Computed values

Cs2WO2S2 (space group C2/c) by PBEsol → static ε_r 6.3
LaSc2AlN4 (space group R3m), on the lattice of YSc2AlN4 by EV93 → calculated VBM–CBM gap 0.00 eV
ScZrV2Sb2 (space group I4mm) by LDA → heat of formation -0.54 eV atom⁻¹
LaNaOTe (space group P4/nmm) by SevenNet-l3i5 (machine-learned potential) (remark: without LO-TO splitting) → maximum zone-center phonon frequency (no LO-TO splitting) 437 cm-1
Cu2TiAs2 (space group P-3m1) by r2SCAN+D3(BJ)+SOC → density of states within about 0.2 eV of the Fermi energy 0.222 states/eV per atom
NiCu (space group Pmma), on the lattice of PtCu by mBEEF → magnetic moment per atom 0.34 μ_B/atom
In3GaAs3Sb (space group Pm), +0.75% uniaxial strain along [001] by r2SCAN → lowest zone-center optical phonon frequency (negative if imaginary) 36.15 cm-1
Fr2PdPtO4 (space group Amm2) by PBEsol → density of states within about 0.4 eV of the Fermi energy 0.733 states/eV per atom, Γ-point frequency of the computational cell's topmost phonon branch 616.6 cm-1, energy of mixing ΔE_mix (reference states: FrPtO2 and FrPdO2, both in space group Cmcm) -3.017 meV per atom
HfTiNbCu (space group P4mm) by SevenNet-l3i5 (machine-learned potential) (remark: doubtful: it relaxed to a cell whose proportions differ from the given one's by over 8%) → volume 17.3 Å^3/atom
K3AuSeS (space group R3c) by DSH → calculated VBM–CBM gap 4.50 eV
BaMn2NAs (space group I4mm) by HSE06 (remark: doubtful: it relaxed to a cell whose proportions differ from the given one's by over 8%) → calculated VBM–CBM gap 0.26 eV
K2RhO2F (space group P-3m1) by PBEsol → heat of formation -1.61 eV atom⁻¹
Mo2IrSi3 (space group P4/mmm) by BLYP → density of states within about 0.2 eV of the Fermi energy 0.617 states/eV per atom
InGaB2P4 (space group Amm2) by r2SCAN → lowest zone-center optical phonon frequency (negative if imaginary) 64.71 cm-1
KNbS2 (space group P-6m2) by PBEsol → heat of formation -1.30 eV atom⁻¹
BaCdF4 (space group Cmc2_1), on the lattice of BaMgF4 by DD-PBE0+SOC → calculated lowest direct bandgap 8.936 eV